DFT results

crystal & method & remark & mass per unit volume [g/cc] \\
\hline
amorphous Al0.6Si0.4O0.68N0.68 & r²SCAN+rVV10 & a learned potential made the glass & 3.04 \\